Calculated properties

* alpha-PbO2-type titanium dioxide, under uniaxial strain of +0.8% in the [001] direction: DFT-PBEsol largest O–ligand distance in the first coordination shell 2.079 Å, mean lateral strain ε_lat -0.260 %